Compound & Space group & Case & Functional & Result \\
\hline
In2AlGaS4 & I-42m & - & r2SCAN & N(E) within ~0.2 eV of EF 0.041 states/eV per atom \\
BaLuPd2Ga2 intermetallic & P-3m1 & - & r2SCAN+SOC & N(E) within ~0.2 eV of EF 0.685 states/eV per atom \\
BaPdCdGa intermetallic & R3m & ε_[0001] = +2%, uniaxial & r2SCAN & N(E) within ~0.2 eV of EF 0.565 states/eV per atom; average vF 5.218 10⁵ m/s; ΔE vs. the undeformed cell 0.921 meV/atom; axial stress under uniaxial loading (tensile positive) 0.665 GPa \\
TaCo2P2 & P-3m1 & - & r2SCAN & N(E) within ~0.2 eV of EF 0.506 states/eV per atom; intraband plasma frequency ωp (isotropic average) 4.276 eV; free-carrier plasma energy in the ab plane 4.000 eV; intraband plasma energy for polarisation parallel to the c axis 4.779 eV; ρ0λ averaged over transport directions 12.44 10⁻¹⁶ Ω m²; resistivity–mean free path product in the basal plane 13.67 10⁻¹⁶ Ω m² \\
scandium silver silicide (Sc2AgSi2) & P4/mbm & - & SCAN & N(E) within ~0.2 eV of EF 0.448 states/eV per atom \\
rhodium copper telluride (RhCuTe4) & P2/m & ε_[100] = -0.8%, uniaxial & HSE06 & N(E) within ~0.2 eV of EF 0.230 states/eV per atom \\
MoPd3 & Pmm2 & - & vdW-DF-cx & N(E) within ~0.2 eV of EF 1.145 states/eV per atom; average vF 2.984 10⁵ m/s \\
Rh3AgGa2 intermetallic & P2/m & - & LDA & N(E) within ~0.2 eV of EF 0.554 states/eV per atom \\
zirconium niobium carbide (ZrNb2C2) & Immm & - & PBEsol & N(E) within ~0.2 eV of EF 0.317 states/eV per atom; G_Hill 135.5 GPa; E_VRH 334.3 GPa; intraband plasma frequency ωp (isotropic average) 4.099 eV; ρ0λ averaged over transport directions 16.39 10⁻¹⁶ Ω m²; polycrystalline Poisson's ratio ν (Hill average) 0.233 \\
NiLi7 & Fm-3m & - & PBEsol & N(E) within ~0.2 eV of EF 0.435 states/eV per atom; G_Hill 9.16 GPa; E_VRH 24.19 GPa; elastic constant C11 27.54 GPa; elastic constant C12 19.79 GPa; elastic constant C44 16.10 GPa \\
IrPd3In4 intermetallic & P4/mmm & - & BLYP & N(E) within ~0.2 eV of EF 0.342 states/eV per atom \\
lanthanum indium telluride (La2InTe) & Cmcm & - & r2SCAN & N(E) within ~0.2 eV of EF 0.659 states/eV per atom \\
Ag5Cu intermetallic & Pmmm & - & r2SCAN & N(E) within ~0.2 eV of EF 0.257 states/eV per atom; intraband plasma frequency ωp (isotropic average) 8.975 eV; ρ0λ averaged over transport directions 8.513 10⁻¹⁶ Ω m² \\
V3Al intermetallic & P4/mmm & ε_biax = -1.6% in the (100) plane & r2SCAN & N(E) within ~0.2 eV of EF 0.733 states/eV per atom; average vF 2.808 10⁵ m/s; ΔE vs. the undeformed cell 6.231 meV/atom; average of the two in-plane principal stresses (tension taken as positive) -4.459 GPa \\
niobium molybdenum oxide (Nb3MoO6) & R3 & - & LDA+U & N(E) within ~0.2 eV of EF 0.617 states/eV per atom \\
InNiSb & F-43m & - & LDA & N(E) within ~0.2 eV of EF 0.361 states/eV per atom; average vF 7.531 10⁵ m/s; G_Hill 36.90 GPa; E_VRH 99.07 GPa; elastic constant C11 167.9 GPa; elastic constant C12 73.29 GPa \\